DFT results

Compound; Symmetry; Theory; net magnetic moment μ [μB per atom]
RuNiYGe2; I-4m2; DFT-r2SCAN; 0.00
Pb3Y3Ca2; P6_3/mcm; DFT-PBE; 0.07